| Formula | Symmetry | System | Method | Remark | Result |
|---|---|---|---|---|---|
| YGaN₂ | No. 115 | at the lattice parameters of InGaN₂ | PBE0 | - | computed band gap 2.5 eV |
| Pt₅RuGe₂Si | No. 6 | ε_biax = +2% in the (100) plane | r²SCAN | - | density of states within about 0.2 eV of the Fermi level 0.466 states/eV per atom |
| CuCdVO₄ | No. 63 | - | r²SCAN | - | magnetic moment 0.0 μB per atom |
| Li₈NiO₅F | No. 173 | - | PBE+U | - | volume 10 Å³ per atom |
| InGaScAlO₆ | No. 8 | - | BLYP | - | hole mass (harmonic mean over directions) 2.857 m_e |
| VSe₂ | - | atomically thin sheet | GGA-PBEsol | - | work function 5.0 eV |
| GeSiO₄ | No. 4 | ε_biax = -0.75% in the (001) plane | GGA-PBE | - | energy relative to the unstrained cell 0.501 meV/atom; mean in-plane stress, positive in tension -0.393 GPa |
| PdFe₅ | No. 187 | - | r²SCAN | doubtful: it includes the strain energy of another functional's geometry | formation energy 0.2 eV per atom |